DFT results

compound, case, method, remark, pKa at 25 °C, standard Gibbs energy of reaction at 25 °C [kJ/mol]
loss of H⁺ and H2O from [Sn(C2H8NO)(OH)(H2O)2]²⁺ to give [Sn(C2H7NO)(OH)(H2O)]⁺ in aqueous solution, "ligand, in any protonation state: ethanolamine", ωB97M-V/SMD//B3LYP-D4 with 12 explicit outer waters, this method missed its lab check; the method's mean absolute error on like measurements is 1.6 log units, 6.4, 36.7